Computed values

Crystal & Symmetry & Case & Functional & Remark & Result \\
\hline
amorphous oxide of In and Ga in the atomic ratio 3:1 & - & O atom (bonded to 3 In; to 4 In without the defect; 2.40 Å from the defect) at an O vacancy holding one H (charge -1; as H on metal; the missing O was bonded to 4 In; nearest metals In at 1.7 Å, In at 2.3 Å, In at 2.4 Å, In at 2.7 Å and In at 3.2 Å) & HSE06 on r²SCAN geometries & such values missed their lab check; a learned potential made the glass; it may ionize in a larger cell; metals trap two of the electrons, and in HSE06 such forms are almost never as stable as charge +1 & electric quadrupole coupling constant C_Q of the O-17 nucleus 3.91 MHz \\
H migration toward the surface in a ferromagnetic Ni(111) slab & - & the most weakly bound atom of an adsorbed layer of 10.5 H atoms/nm² (5 per cell), with the others left on the surface, from its most stable site up to 2.15 Å deep to that on the surface, no tunneling & RPBE + harmonic transition-state theory on rescaled rev-vdW-DF2 geometries and vibrations & not checked against measurements & decimal logarithm of the rate constant k in reciprocal seconds at 200 °C 10.0; decimal logarithm of the rate constant k in reciprocal seconds at 300 °C 10.5; decimal logarithm of the rate constant k in reciprocal seconds at 400 °C 10.9 \\
S-substituted amorphous Al$_2$O$_3$ (5.4 O/nm² replaced, initially bare surface) & - & 1.11 nm² cell & r²SCAN+rVV10 & a rebuilt layer, which a real surface needn't reach; one patch of a glass that a learned potential made & q_S from Bader charge analysis, averaged over added S with 2 Al in the first coordination shell -1.54 e; average S-Al distance for added S with 2 bonded Al neighbors 2.187 Å \\
gaseous InMe2(StBu) & - & name: (tert-butanethiolato)dimethylindium & binary-encounter-Bethe (BEB) theory on Hartree-Fock orbitals with an ωB97M-V threshold & this method missed its lab check & peak total electron-impact ionisation cross-section 24.4 Å² \\
Ca/Hf co-substituted AlN in the layered hexagonal phase, kept flat, with cation-site fractions of 16.7% and 16.7%, respectively & - & clamped to the wurtzite phase's (0001) plane at +1% biaxial strain, one quasi-random Al32Ca8Hf8N48 cell & r²SCAN+rVV10 & - & average Bader charge per Al atom 2.50 e; average Bader charge per Ca atom 1.38 e; average Bader charge per Hf atom 2.32 e; average Bader charge per N atom -2.29 e \\
amorphous indium gallium zinc oxide with an atomic ratio of In:Ga:Zn = 2:1:3 & - & metal with a share of the trapped electrons at an O vacancy (charge 0) & LAK on r²SCAN geometries & such values missed their lab check; a learned potential made the glass; some sites may ionize in a larger cell & site-averaged magnitude of the ⁷¹Ga NMR quadrupolar coupling C_Q (7 such Ga sites) 18.5 MHz; minimum absolute ⁷¹Ga quadrupolar coupling constant C_Q among 7 sites where that atom is Ga 12.3 MHz; largest magnitude of the ⁷¹Ga quadrupole coupling constant C_Q over 7 sites where the metal is Ga 26.1 MHz; 1σ spread of the ⁷¹Ga NQCC (C_Q, absolute value) across 7 Ga-occupied sites 5.2 MHz \\
non-crystalline Ga$_2$O$_3$ & - & O atom (bonded to 3 Ga; 3.22 Å from the defect) at an O vacancy (charge +2; the missing O was bonded to 3 Ga; nearest metals Ga at 2.0 Å, Ga at 2.2 Å, Ga at 2.6 Å, Ga at 3.1 Å and Ga at 3.4 Å) & r2SCAN & such values missed their lab check; a learned potential made the glass & electric quadrupole coupling constant C_Q of the O-17 nucleus 6.15 MHz; EFG tensor asymmetry 0.48 \\
Ge (Fd-3m) with V on 1.56% of the Ge sites (6.8×10²⁰ cm⁻³) & - & periodic array of neutral dopants, at the undoped r2SCAN lattice, no spin-orbit coupling, conduction band edge taken at L & HSE06 on r²SCAN geometries & not checked against measurements & doping-induced energy shift of the lowest sublevel of the split minority-spin conduction band minimum -0.005 eV; spectral weight of the lowest component of the split conduction band minimum in the minority-spin channel 8 %; energy of the second-lowest minority-spin CBM-derived level relative to the undoped CBM 0.060 eV; spectral weight of the second-lowest minority-spin level derived from the conduction-band edge 71 %; change on doping of the energy of the third-lowest level split off the conduction band edge, minority-spin channel 0.340 eV; SW of the third-lowest conduction-band-edge sublevel, minority spin 10 % \\
otherwise clean GaAs(111)A 2×2 surface & - & reaction AsH2C(CH3)3(g) + Cl* → AsHC(CH3)3* + HCl(g) (exchange with a surface group; the molecule's H atom bonds to the surface group's Cl atom, and the rest of the molecule stays on the surface) at a surface Ga atom, a neighbouring As bears H, 1.66 nm² cell & transition-state theory on r²SCAN+rVV10 & not checked against measurements; the barrier may be largely the molecule's release from another site; the products lie above the transition state & log10 k (s⁻¹) for barrier crossing from the adsorbed state, 400 °C 1.1; log10 k (s⁻¹) for barrier crossing from the adsorbed state, 550 °C 3.3; log10 k (s⁻¹) for barrier crossing from the adsorbed state, 700 °C 4.8 \\
monoclinic ZrO$_2$ & - & substitutional vanadium impurity at the Zr site, net spin 0 μB at charge +1 and 1 μB at charge 0 & HISS & the host also self-traps holes; such barriers missed their lab check, and real ones can be far lower & classical hole-capture energy barrier from the crossing of the configuration-coordinate curves, initial charge 0 0.13 eV; non-radiative hole-capture barrier by Marcus theory, starting from charge state 0 0.06 eV \\
clean AlN(10-10) & - & reacted SiH3(NiPr2) (split into C6H16NSi (on Al and N) and H (on Al)), coverage 1.08 per nm² & r²SCAN on r²SCAN+rVV10 geometries & other products may be lower & adsorbate-induced vacuum level shift relative to the adsorbate-free surface -1.19 eV \\
amorphous In-Ga-Zn oxide (In:Ga:Zn = 1:2:1) & - & O atom (neighbours Ga at 1.86 Å (which has 5 O), Ga at 1.90 Å (4 O), Zn at 2.03 Å (5 O); 2.73 Å from the defect) at interstitial H (charge -1; as H on metal; nearest metals Ga at 1.6 Å, Ga at 1.8 Å, Ga at 2.8 Å, In at 3.0 Å and Ga at 3.2 Å) & LAK ΔSCF on r²SCAN geometries & not checked against measurements; a learned potential made the glass; usually not the lowest form at this charge; without the cell's charged background, about 0.2 eV higher per unit of positive charge & core-electron binding energy shift ΔCEBE of O 1s from the O mean in the defect-free film -0.56 eV \\
ordered GeSe$_{0.75}$S$_{0.25}$ & #2 & substitutional P impurity at the S site, an ordered alloy & HSE06 & not checked against measurements & most positive stable charge state 0.00 e; minimum stable charge state -1 e \\
2H-WSe$_2$ & - & Mo interstitial, in the growth that favours it most, with chemical potentials relative to the elements of -0.45 eV for Mo & r²SCAN+rVV10 with HSE06 band edges & a lower state may be missing; not checked against measurements & formation energy in the -4 charge state with the Fermi level at the valence band maximum 12.10 eV \\
InAlP2 & P-4m2 & vanadium (V, which isn't a vacancy) on Al's site & DD-RSH-CAM & this method missed its lab check & most positive stable charge state 0.00 e; minimum stable charge state -1 e \\
anatase TiO2 with 4 P for Ti and 1 Ti vacancy in 12 formula units & - & lowest arrangement found, stress-free & PBEsol & the same calculation in r2SCAN+rVV10 missed its lab check; the rutile cell is partly reconstructed; the anatase cell is partly reconstructed; these methods wrongly put other TiO2 phases below rutile & energy relative to rutile 77.8 meV per formula unit \\
bare Ta(110) & - & ordered monolayer of the phosphonic acid C11H25O4P (R-PO(OH)2 → RPO3H* + ½ H2, R = 11-hydroxyundecyl), 5.21 molecules per nm², 2 per cell & r²SCAN+rVV10 on rev-vdW-DF2 geometries & not checked against measurements & monolayer formation energy per molecule from the uncoated substrate and the vapor (negative values favorable) -4.09 eV; substrate work function before coating 5.00 eV \\
O-vacancy–H complex near the SiO$_2$/Si$_{0.5}$Ge$_{0.5}$(001) interface (Si$_{0.5}$Ge$_{0.5}$ strained to Si) & - & 0.3 Å into the Si0.5Ge0.5 from interface 1 & r2SCAN & one site in one model; not checked against measurements & passivation reaction energy relative to H$_2$ molecules, with the Fermi level at Si$_{0.5}$Ge$_{0.5}$ midgap (negative if exothermic) 0.47 eV \\
the gas-phase oxidative addition Ir(acac)(CO)2 + H2S → IrH(acac)(SH)(CO)2 & - & acac: acetylacetonate & ωB97M-V//ωB97X-D3(BJ) & this method missed its lab check on activation energies & activation enthalpy ΔH‡ at 298 K for the singlet pathway from isolated reactants 82.9 kJ/mol \\
Ni-Al compound Ni$_2$Al$_3$ & #164 & substitutional Zr impurity at the Ni site & optB86b-vdW on r²SCAN geometries & not checked against measurements & dissolution energy of Zr with elemental bulk Zr and Ni as reference states 2.66 eV \\
ordered Mg$_{0.75}$Cd$_{0.25}$Te & #215 & substitutional Ge impurity at the Te site, an ordered alloy & r²SCAN+rVV10 with HSE06 band edges & - & zero-phonon line (ZPL) for hole capture at q = -1 1.47 eV; E$_{rel}$ (h⁺ capture at q = -1) 0.45 eV; average phonon energy for hole capture in charge state -1 23 meV; lower bound to the Huang-Rhys S factor for hole capture at a centre in charge state -1 19.6; classical barrier for nonradiative hole capture in charge state -1 0.58 eV; spectral width of the emission at T = 300 K (h⁺ capture, initial q = -1) 0.37 eV \\
MgO (magnesium oxide) & - & Al–vacancy complex (Al$_{\mathrm{Mg}}$–v$_{\mathrm{Mg}}$), charge 0, spin 1/2, about Cs symmetry, nucleus: O with 6 Mg at 2.08 to 2.16 Å, 2.92 Å from the atom with the most spin, mean of 2 alike & HSE06 & HSE06, which gave the structure, may spread the hole too far; its structure isn't quite that of the measured centre & integrated p spin density inside the atomic PAW sphere 0.025 electrons \\
O on B's site beside O on N's site in free-standing monolayer h-BN & - & - & rev-vdW-DF2 & the same atoms are lower as another defect; such values missed their lab check & trap level E$_t$ − E$_v$ (+/0) -0.48 eV; ε(+1/0) vs. vacuum -6.45 eV; trap level E$_t$ − E$_v$ (0/-) 3.83 eV; ε(0/-1) vs. vacuum -2.14 eV \\
amorphous In-Ga oxide (In:Ga = 1:5) & - & O atom (bonded to 1 In and 2 Ga at 1.83 to 2.10 Å), defect-free, quenched sample 3 & r²SCAN with semicore states & such values missed their lab check; a learned potential made the glass & electric quadrupole coupling constant C_Q of the O-17 nucleus 5.57 MHz \\
amorphous Ga-Zn oxide (Ga:Zn = 5:1) & - & H atom (of a hydroxyl; nearest O at 0.989 and 1.80 Å; its O has Ga at 1.92 Å (which has 5 O), Ga at 1.95 Å (4 O)) at interstitial H (charge +1; as a hydroxyl; nearest metals Ga at 2.4 Å, Ga at 2.4 Å, Ga at 2.4 Å, Ga at 2.5 Å and Ga at 2.9 Å) & HSE06 on r²SCAN geometries & such values missed their lab check, which had only other elements; a learned potential made the glass & ²H quadrupole coupling C_Q (eQV_zz/h) 0.218 MHz; EFG tensor asymmetry 0.11 \\
Hf$_{0.5}$Zr$_{0.5}$O$_2$ in the tetragonal P42/nmc phase with 6.25% lanthanum and 6.25% phosphorus substitution on the cation sublattice & - & stress-free, one quasi-random Hf14Zr14La2P2O64 cell & PBEsol & the same calculation in r2SCAN+rVV10 missed its lab check; the polar phase is strongly distorted; a more distorted form of the stress-free polar phase is lower; the tetragonal cell is distorted, and is tetragonal only on average & relative energy with respect to the ferroelectric Pca2_1 phase -113.9 meV per formula unit \\
HfNBr$_3$* → HfNBr$_2$* + Br* on Hf/N-terminated HfN(100) & - & - & harmonic transition-state theory on rev-vdW-DF2 & this method missed its lab check on barriers & log₁₀ of the forward rate constant k$_f$ (s⁻¹) at 200 °C 7.7; log₁₀ of the forward rate constant k$_f$ (s⁻¹) at 300 °C 8.6; log₁₀ of the forward rate constant k$_f$ (s⁻¹) at 400 °C 9.2; log₁₀(k_−1/s⁻¹), reverse step, per site with θ = 1 for each reacting adsorbate, T = 300 °C 10.5 \\
hydroxyl-covered wurtzite-type ZnO(0001) bearing 5.6 bridge-bonded OH groups per square nanometer & - & surface Zn atom (bonded to 3 O, and to O of the adsorbate; 1.2 Å below the adsorbate-free surface's top heavy atom; one of 2 alike) beside intact adsorbed H2O2, coverage 0.92 per nm² & r²SCAN ΔSCF on r²SCAN+rVV10 geometries & the slab has an unscreened polarization field; the slab's own field lowers the top's lines by roughly 0.2 eV against the substrate's; at best metastable, as a reacted form is lower; a bond of the surface opens & Zn 2p3/2 relative binding energy (substrate line set to zero) 0.13 eV; Zn 2p3/2 initial-state shift vs. the substrate line -0.18 eV \\
intergranular Cl in hcp Ru (Σ7 (0001) twist boundary) & - & substituting for Ru, 0.75 solute atoms per nm² & r²SCAN + Landauer transport & this method missed its lab check on pure metals' clean boundaries; may not be converged & increase in resistance-area product over the clean boundary -0.024 fΩ m²; RA 0.603 fΩ m²; mean electron reflectance 50.4 %; specific Landauer conductance (per unit area) 0.8358 ×10¹⁵ S/m² \\
SiC & P63mc & As on Si's site at the Si core of the basal 90° Shockley partial, 4H polytype, Burgers vector 1/3⟨1-100⟩, line along ⟨11-20⟩, glide plane (0001), core structure: glide set, with the double-period reconstruction, one defect per 12.3 Å of line & HSE06 on r²SCAN geometries & not checked against measurements & most stable charge state at the dislocation core with the Fermi level at mid-gap 1 e; equilibrium charge state q in the bulk for E$_F$ = E$_{VBM}$ + E$_g$/2 1 e; charge transition level ε(+1/0) at the dislocation core, relative to the bulk VBM 2.70 eV \\
ZnTe (F-43m) with N replacing 1.56% of the Te atoms (2.8×10²⁰ cm⁻³) & - & periodic array of neutral dopants, at the undoped r2SCAN+rVV10 lattice, no spin-orbit coupling & TASK on r²SCAN geometries & the same calculation in HSE06 missed its lab check & shift of the absorption onset to higher energy on adding as many holes to the rigid bands of the undoped host 0.199 eV; m$_{opt}$ (pristine host, rigid-band model, equal hole density) 0.507 mₑ; unscreened free-carrier plasma energy from rigid emptying of the undoped host's valence bands to the same hole concentration 0.869 eV \\
rutile TiO2 & P42/mnm & Zn on Ti's site, charge -1, spin 1/2, about Cs symmetry, nucleus: Ti with 6 O at 1.92 to 2.03 Å, 4.52 Å from the atom with the most spin, mean of 2 alike & DD-PBE0 on HSE06 geometries & this charge is never the stable one & isotropic part of the ⁴⁷Ti hyperfine tensor -0.29 MHz; axial component of the ⁴⁷Ti hyperfine tensor, (A∥ − a$_{iso}$)/2 -0.18 MHz; ⁴⁷Ti QCC -18.1 MHz; net spin within the atom's Voronoi cell 0.000 electrons \\